Computed values

r²SCAN predicts that La3Pd3Ga in C2/m has an electrons per atom (filled shells, Ga 4s) of 1.2, a band centre from the Fermi level (filled shells, Ga 4s) of -6.40 eV, an electrons per atom (filled shells, Ga 4p) of 2.0 and a band centre from the Fermi level (filled shells, Ga 4p) of -2.45 eV.